DFT results

## junction formed by a layer of Ge on (111)-oriented Si
DFT (r2SCAN) results
valence band offset (Ge less Si): 0.84 eV
conduction band offset (Ge less Si): 0.27 eV

## I4_1md NbP (101) grown on Cmcm Ta3N5 (001)
r2SCAN+rVV10 results
shortest distance across: 1.68 Å
interface dipole: 1.25 eV

## Co (0001) deposited on TiO2 (001) (anatase type)
r2SCAN+rVV10 results
spacing: 1.78 Å

## In0.8125Al0.1875As/In0.875Ga0.125As0.875P0.125 on InAs(001)
HSE06 with spin–orbit coupling results
electron barrier from the first layer into the second: -0.192 eV
hole barrier from the first layer into the second: -0.063 eV
theoretical first layer's gap: 0.589 eV
theoretical second layer's gap: 0.333 eV